First-principles data

G0W0@r2SCAN run on GeO (space group Pca21) finished: calculated E_g^QP (G₀W₀) = 3.31 eV
G0W0@r2SCAN run on Ga2SeS (space group P-3m1) finished: calculated E_g^QP (G₀W₀) = 2.60 eV
G0W0@r2SCAN run on BaWS4 (space group I-4) finished: calculated E_g^QP (G₀W₀) = 2.78 eV
G0W0@r2SCAN run on tetragonal PTO (space group P4mm) finished: calculated E_g^QP (G₀W₀) = 3.33 eV